Calculated properties

We ran r2SCAN on NbRhSn half-Heusler and found that its lowest optical phonon at the zone centre (negative if imaginary) is 187.3 cm⁻¹, its mean lattice thermal conductivity at 300 K is 18.45 W/(m K) and its mean lattice thermal conductivity at 300 K with a single isotope of each element is 18.99 W/(m K).